{"compound": "NbRhPb", "space_group": "F-43m", "method": "HSE06", "calculated lowest direct bandgap [eV]": 1.652}
{"compound": "alpha-As2Te3", "space_group": "C2/m", "system": "(001) in-plane biaxial strain of -1%", "method": "HSE06+D3", "calculated lowest direct bandgap [eV]": 0.876, "E_strain [meV per atom]": 1.176, "average in-plane stress (σxx + σyy)/2 (tensile > 0) [GPa]": -0.647, "experiment": "unstrained As2Te3 (monoclinic, C2/m): band gap = 1.0 eV (0 K)"}